HSE06 at r2SCAN's lattice run on alpha-quartz O2Si, pair made of a S atom occupying an O lattice site and a P atom occupying a Si lattice site, q = +1, point group C1 finished: mean distance from P to 3 O neighbours (for the defect's P) = 1.536 Å
PBEsol at r2SCAN's lattice run on monoclinic HfO2, P atom occupying a Hf lattice site, q = -1, point group C1 finished: mean distance from P to 3 O neighbours (for the defect's P) = 1.684 Å